When 2H-WSe<sub>2</sub> (P63/mmc) doped on the Se site to O/(O + Se) = 6.25% (2.0×10²¹ cm⁻³) (non-SOC calculation, bulk layered phase, ordered array of charge-neutral dopants, undoped lattice constants from r2SCAN+rVV10) is calculated with r2SCAN on r2SCAN+rVV10 geometries (remark: not checked against measurements), the energy of the conduction-band valley on the K→H line at 0.25 of its length relative to the CB minimum, undoped host is 0.255 eV, the change in the conduction valley energy at 0.25 of the K→H path relative to the band edge due to doping is -0.267 eV, the valence-band maximum minus the K valence-valley energy, undoped host is 0.224 eV and the change on doping in the depth of the valence valley at K below the valence band edge is 0.229 eV.